Simulation summary

[RPBE on rescaled r²SCAN geometries] TiSi2 (Fddd), free-standing 1.32 nm diameter [010] nanowire, with a the shortest axis and c the longest, 81 atoms per repeat, as Ti27Si54, 300 K, current along the wire (remark: not checked against measurements; partly reconstructed from the ideal cut; the k-mesh may miscount a channel): ballistic conductance Gb = 5.67 G₀, Sharvin conductance per unit area = 0.313 ×10¹⁵ S/m², ballistic G/A as a fraction of the bulk value = 0.535, σ/σ_bulk (same constant τ) = 0.177
[PBEsol on rescaled r²SCAN geometries] Ir (iridium) (Fm3̄m), free-standing 0.45 nm diameter [110] nanowire, 3 atoms per repeat, 300 K, current along the wire (remark: not checked against measurements; the relaxation wasn't fully converged; functionals differ widely on its moments): ballistic conductance Gb = 4.39 G₀, Sharvin conductance per unit area = 2.18 ×10¹⁵ S/m², ballistic G/A as a fraction of the bulk value = 1.07, σ/σ_bulk (same constant τ) = 0.502, majority-spin fraction of the ballistic conductance = 64 %
[PBEsol on rescaled r²SCAN geometries] RuSi (ruthenium monosilicide) (Pm3̄m), free-standing 0.55 nm diameter [110] nanowire, 8 atoms per repeat, as Ru4Si4, 300 K, current along the wire (remark: not checked against measurements): ballistic conductance at E − EF = -0.2 eV = 3.73 G₀, ballistic conductance at E − EF = -0.1 eV = 3.17 G₀, ballistic conductance at E − EF = +0.1 eV = 2.41 G₀, ballistic conductance at E − EF = +0.2 eV = 4.39 G₀
[r²SCAN] W (Im-3m), free-standing 0.94 nm diameter [111] nanowire, 12 atoms per repeat, 300 K, current along the wire (remark: not checked against measurements): ballistic conductance Gb = 10.3 G₀, Sharvin conductance per unit area = 1.14 ×10¹⁵ S/m², ballistic G/A as a fraction of the bulk value = 1.37, σ/σ_bulk (same constant τ) = 0.766
[r²SCAN] NiSi (nickel monosilicide) (Pnma), free-standing 0.43 nm diameter [010] nanowire, 4 atoms per repeat, as Ni2Si2, 300 K, current along the wire (remark: not checked against measurements): ballistic conductance at E − EF = -0.2 eV = 1.44 G₀, ballistic conductance at E − EF = -0.1 eV = 0.101 G₀, ballistic conductance at E − EF = +0.1 eV = 0.112 G₀, ballistic conductance at E − EF = +0.2 eV = 1.59 G₀
[PBEsol on rescaled r²SCAN geometries] WSi₂ (tungsten disilicide) (I4/mmm), free-standing 0.82 nm diameter [110] nanowire, 18 atoms per repeat, as W6Si12, 300 K, current along the wire (remark: not checked against measurements; partly reconstructed from the ideal cut): ballistic conductance Gb = 4.99 G₀, Sharvin conductance per unit area = 0.729 ×10¹⁵ S/m², ballistic G/A as a fraction of the bulk value = 5.30, σ/σ_bulk (same constant τ) = 2.78
[PBEsol on rescaled r²SCAN geometries] Ag (silver) (Fm3̄m), free-standing 0.55 nm diameter [110] nanowire, 4 atoms per repeat, 300 K, current along the wire (remark: not checked against measurements): ballistic conductance Gb = 3.00 G₀, Sharvin conductance per unit area = 1.00 ×10¹⁵ S/m², ballistic G/A as a fraction of the bulk value = 1.08, σ/σ_bulk (same constant τ) = 1.06
[r²SCAN] NiAl (Pm-3m), free-standing 0.46 nm diameter [100] nanowire, 4 atoms per repeat, as Al2Ni2, 300 K, current along the wire (remark: not checked against measurements; the relaxation wasn't fully converged; magnetic here, unlike the bulk, perhaps spuriously; its moments gain little, and may vanish with more k-points): ballistic conductance Gb = 3.59 G₀, Sharvin conductance per unit area = 1.70 ×10¹⁵ S/m², ballistic G/A as a fraction of the bulk value = 1.72, σ/σ_bulk (same constant τ) = 1.32, majority-spin fraction of the ballistic conductance = 57 %
[RPBE on rescaled r²SCAN geometries] CoSi₂ (cobalt disilicide) (Fm3̄m), free-standing 0.6 nm diameter [100] nanowire, 12 atoms per repeat, as Co4Si8, 300 K, current along the wire (remark: not checked against measurements; partly reconstructed from the ideal cut): ballistic conductance Gb = 1.15 G₀, Sharvin conductance per unit area = 0.307 ×10¹⁵ S/m², ballistic G/A as a fraction of the bulk value = 0.390, σ/σ_bulk (same constant τ) = 0.110, majority-spin fraction of the ballistic conductance = 44 %
[r²SCAN] IrSi (iridium monosilicide) (Pnma), free-standing 0.62 nm diameter [100] nanowire, 12 atoms per repeat, as Ir6Si6, 300 K, current along the wire (remark: not checked against measurements; magnetic here, unlike the bulk, perhaps spuriously; functionals differ widely on its moments): ballistic conductance at E − EF = -0.2 eV = 2.31 G₀, ballistic conductance at E − EF = -0.1 eV = 2.14 G₀, ballistic conductance at E − EF = +0.1 eV = 2.09 G₀, ballistic conductance at E − EF = +0.2 eV = 2.03 G₀
[RPBE on rescaled r²SCAN geometries] TiSi (titanium monosilicide) (Pnma), free-standing 0.82 nm diameter [001] nanowire, 18 atoms per repeat, as Ti9Si9, 300 K, current along the wire (remark: not checked against measurements; very sensitive to the Fermi level): ballistic conductance at E − EF = -0.2 eV = 2.10 G₀, ballistic conductance at E − EF = -0.1 eV = 2.93 G₀, ballistic conductance at E − EF = +0.1 eV = 2.34 G₀, ballistic conductance at E − EF = +0.2 eV = 3.71 G₀
[r²SCAN] Os (osmium) (P6₃/mmc), free-standing 1.5 nm diameter [0001] nanowire, 54 atoms per repeat, 300 K, current along the wire (remark: not checked against measurements; magnetic here, unlike the bulk, perhaps spuriously; functionals differ widely on its moments; the k-mesh may miscount a channel): ballistic conductance at E − EF = -0.2 eV = 20.2 G₀, ballistic conductance at E − EF = -0.1 eV = 19.0 G₀, ballistic conductance at E − EF = +0.1 eV = 22.3 G₀, ballistic conductance at E − EF = +0.2 eV = 23.5 G₀
[PBEsol on rescaled r²SCAN geometries] Ta (Im-3m), free-standing 1.33 nm diameter [110] nanowire, 36 atoms per repeat, 300 K, current along the wire (remark: not checked against measurements; functionals differ widely on its moments; the k-mesh may miscount a channel): ballistic conductance Gb = 11.5 G₀, Sharvin conductance per unit area = 0.648 ×10¹⁵ S/m², ballistic G/A as a fraction of the bulk value = 0.362, σ/σ_bulk (same constant τ) = 0.125
[GGA-PBEsol] CoAl (cobalt aluminide) (Pm3̄m), free-standing 0.64 nm diameter [111] nanowire, 14 atoms per repeat, as Al7Co7, 300 K, current along the wire (remark: not checked against measurements; a lower magnetic state may have been missed): ballistic conductance Gb = 3.09 G₀, Sharvin conductance per unit area = 0.744 ×10¹⁵ S/m², ballistic G/A as a fraction of the bulk value = 1.69, σ/σ_bulk (same constant τ) = 1.26, majority-spin fraction of the ballistic conductance = 48 %
[PBEsol on rescaled r²SCAN geometries] NbAs (niobium arsenide) (I4₁md), free-standing 0.44 nm diameter [100] nanowire, 3 atoms per repeat, as NbAs2, 300 K, current along the wire (remark: not checked against measurements; very sensitive to the Fermi level): ballistic conductance at E − EF = -0.2 eV = 2.64 G₀, ballistic conductance at E − EF = -0.1 eV = 2.19 G₀, ballistic conductance at E − EF = +0.1 eV = 0.560 G₀, ballistic conductance at E − EF = +0.2 eV = 0.776 G₀
[PBEsol on rescaled r²SCAN geometries] IrAl (Pm3̄m), free-standing 0.96 nm diameter [100] nanowire, 16 atoms per repeat, as Al8Ir8, 300 K, current along the wire (remark: not checked against measurements): ballistic conductance Gb = 8.16 G₀, Sharvin conductance per unit area = 0.883 ×10¹⁵ S/m², ballistic G/A as a fraction of the bulk value = 2.58, σ/σ_bulk (same constant τ) = 2.07
[r²SCAN] RuAl (Pm-3m), free-standing 1.52 nm diameter [110] nanowire, 58 atoms per repeat, as Al29Ru29, 300 K, current along the wire (remark: not checked against measurements; magnetic here, unlike the bulk, perhaps spuriously; functionals differ widely on its moments; the k-mesh may miscount a channel): ballistic conductance at E − EF = -0.2 eV = 12.6 G₀, ballistic conductance at E − EF = -0.1 eV = 13.9 G₀, ballistic conductance at E − EF = +0.1 eV = 12.4 G₀, ballistic conductance at E − EF = +0.2 eV = 11.2 G₀
[RPBE on rescaled r²SCAN geometries] CuAl₂ (copper dialuminide) (I4/mcm), free-standing 0.83 nm diameter [001] nanowire, 18 atoms per repeat, as Al12Cu6, 300 K, current along the wire (remark: not checked against measurements): ballistic conductance Gb = 3.26 G₀, Sharvin conductance per unit area = 0.451 ×10¹⁵ S/m², ballistic G/A as a fraction of the bulk value = 0.399, σ/σ_bulk (same constant τ) = 0.217
[r²SCAN] MoSi₂ (molybdenum disilicide) (I4/mmm), free-standing 0.82 nm diameter [110] nanowire, 18 atoms per repeat, as Mo6Si12, 300 K, current along the wire (remark: not checked against measurements; magnetic here, unlike the bulk, perhaps spuriously; functionals differ widely on its moments; its moments gain little, and may vanish with more k-points): ballistic conductance Gb = 4.37 G₀, Sharvin conductance per unit area = 0.637 ×10¹⁵ S/m², ballistic G/A as a fraction of the bulk value = 5.66, σ/σ_bulk (same constant τ) = 4.86, majority-spin fraction of the ballistic conductance = 53 %
[r²SCAN] Ru (ruthenium) (P6₃/mmc), free-standing 0.61 nm diameter [10-10] nanowire, 10 atoms per repeat, 300 K, current along the wire (remark: not checked against measurements; magnetic here, unlike the bulk, perhaps spuriously; functionals differ widely on its moments): ballistic conductance Gb = 3.92 G₀, Sharvin conductance per unit area = 1.05 ×10¹⁵ S/m², ballistic G/A as a fraction of the bulk value = 0.748, σ/σ_bulk (same constant τ) = 0.370, majority-spin fraction of the ballistic conductance = 73 %
[RPBE on rescaled r²SCAN geometries] WC (tungsten carbide) (P6̄m2), free-standing 0.97 nm diameter [10-10] nanowire, 36 atoms per repeat, as W18C18, 300 K, current along the wire (remark: not checked against measurements; a slightly lower magnetic state may exist): ballistic conductance Gb = 3.23 G₀, Sharvin conductance per unit area = 0.332 ×10¹⁵ S/m², ballistic G/A as a fraction of the bulk value = 1.21, σ/σ_bulk (same constant τ) = 0.415
[RPBE on rescaled r²SCAN geometries] MoP (molybdenum phosphide) (P6̄m2), free-standing 0.92 nm diameter [10-10] nanowire, 26 atoms per repeat, as Mo13P13, 300 K, current along the wire (remark: not checked against measurements; functionals differ widely on its moments): ballistic conductance at E − EF = -0.2 eV = 3.27 G₀, ballistic conductance at E − EF = -0.1 eV = 2.77 G₀, ballistic conductance at E − EF = +0.1 eV = 3.23 G₀, ballistic conductance at E − EF = +0.2 eV = 3.34 G₀
[r²SCAN] TiAl (titanium aluminide) (P4/mmm), free-standing 0.85 nm diameter [100] nanowire, indices of the four-atom cell, 14 atoms per repeat, as Al7Ti7, 300 K, current along the wire (remark: not checked against measurements; magnetic here, unlike the bulk, perhaps spuriously): ballistic conductance Gb = 1.85 G₀, Sharvin conductance per unit area = 0.254 ×10¹⁵ S/m², ballistic G/A as a fraction of the bulk value = 0.298, σ/σ_bulk (same constant τ) = 0.202, majority-spin fraction of the ballistic conductance = 46 %
[r²SCAN] PtAl (P2₁3), free-standing 0.59 nm diameter [111] nanowire, 16 atoms per repeat, as Al8Pt8, 300 K, current along the wire (remark: not checked against measurements; partly reconstructed from the ideal cut): ballistic conductance Gb = 0.960 G₀, Sharvin conductance per unit area = 0.271 ×10¹⁵ S/m², ballistic G/A as a fraction of the bulk value = 1.34, σ/σ_bulk (same constant τ) = 0.620